one-shot HSE06 on r2SCAN+rVV10 orbitals and geometries gives a vacuum-separated HfO2 (101) slab containing 8 cation planes and constructed from the non-centrosymmetric orthorhombic structure (space group Pca2_1) (polar axis c, with 2 × (F⁻ added on the positive face and O replaced by F on the negative face) per 36 Å² cell) (remark: not checked against measurements) a ΔE_bulk of the parent phase relative to the m-phase (P21/c) of 71.9 meV per cation.